Simulation summary

At the N12-SX level, Pb2Sb2S3Po2 [P-3m1] shows a calculated E_g of 0.50 eV.

At the HSE06 level, BrCl₅Cs₂Ni [No. 107] (+2.4% biaxial strain in the (001) plane, other dimensions held) shows an electron effective mass of 1.26 m_e.

At the MACE-MPA-0 (machine-learned potential) level, RuAl5 [P-3m1] shows a bulk elastic modulus of 92 GPa.

According to rev-vdW-DF2, α-Cl₆W (at 6 GPa) has a hole effective mass (harmonic mean over directions) of 0.579 m_e.

According to PBEsol, Ag₅Pd₅Sn₂ [No. 47] has a ΔH_f of -0.21 eV per atom.

According to HSE06, CdGeP₂ chalcopyrite has a lowest photon energy hν with α ≥ 10 μm⁻¹ of 2.642 eV, a reflectance at 589 nm of 31.05 %, an index of refraction at 589 nm of 3.513, an extinction coefficient κ (λ = 589 nm) of 0.115, an index of refraction at 193 nm of 2.020 and an extinction coefficient κ (λ = 193 nm) of 2.541. As measured, it has a refractive index of 3.15 (chalcopyrite, at 10600 nm).

At the PET-OMat-S (machine-learned potential) level, Sc4CoAg3 [P4/mmm] (remark: without LO-TO splitting) shows a highest phonon wavenumber at q = 0 (without LO–TO splitting) of 257 cm^-1.

At the GW (G0W0@r2SCAN) level, Na2Sb2SeS3 [C2/m] shows a calculated E_g of 1.64 eV.